DFT results

formula; space group; case; theory; result
trigonal AlPd3Zn2; P-3m1; -; r2SCAN; ΔHf -0.69 eV per atom
beta-zinc diphosphide; P2_1/c; free holes; HSE06 + SOC; "thermoelectric power at 300 K and a carrier density of 1e+18 cm⁻³ 503 μV K⁻¹; thermoelectric power at 300 K and a carrier density of 1e+19 cm⁻³ 307 μV K⁻¹; thermoelectric power at 300 K and a carrier density of 1e+20 cm⁻³ 126 μV K⁻¹; thermoelectric power at 300 K and a carrier density of 1e+21 cm⁻³ 34 μV K⁻¹"
InGa7Sb8; F-43m; holes; HSE06 + SOC; "thermoelectric power at 600 K and a carrier density of 1e+18 cm⁻³ 459 μV K⁻¹; thermoelectric power at 600 K and a carrier density of 1e+19 cm⁻³ 292 μV K⁻¹; thermoelectric power at 600 K and a carrier density of 1e+20 cm⁻³ 126 μV K⁻¹"
orthorhombic CMn2; Pnnm; -; r2SCAN; "F_vib including zero-point energy at 50 K 63 meV per atom; F_vib including zero-point energy at 100 K 62 meV per atom; F_vib including zero-point energy at 200 K 53 meV per atom; F_vib including zero-point energy at 298 K 36 meV per atom; F_vib including zero-point energy at 600 K -52 meV per atom; F_vib including zero-point energy at 1000 K -224 meV per atom"